Computed values

## tetragonal KCo₂F₆ [P4₂/mmc, no. 131]
r2SCAN+U results
mean atomic volume: 13.7 Å³/atom

## orthorhombic CsRuCu₃As₂ [Pnma, no. 62]
r2SCAN+rVV10 results
D_calc: 6.96 g/cm3
signed distance to the hull of all other phases (positive above): 104 meV/atom
cohesive energy: 3.91 eV atom⁻¹
Fermi-level density of states: 0.32 per eV per atom

## TlBiSe2 [R-3m]
r2SCAN+rVV10 results
D_calc: 8.05 g/cm3
signed distance to the hull of all other phases (positive above): -61 meV/atom
cohesive energy: 3.08 eV atom⁻¹

## trigonal Re₂H [P3̄m1, no. 164]
DFT (PBE) results
mean atomic volume: 10.5 Å³/atom

## PbPdF6 [R-3]
r2SCAN meta-GGA results
mean atomic volume: 14.8 Å³/atom

## trigonal K₇NaBaCu [P3̄m1, no. 164]
r2SCAN meta-GGA results
net magnetization: 0.00 Bohr magnetons per atom

## Rb4Fe4O7Cl2 [P-3]
DFT (PBE) results
heat of formation: -1.53 eV atom⁻¹

## orthorhombic Ba₂Co₂O₅ [Ama2, no. 40]
r2SCAN+U results
max. atomic moment: 2.71 μ_B
saturation magnetic polarisation Js: 0.00 T
energy change from FM to the most stable non-FM ordering: -97 meV per magnetic atom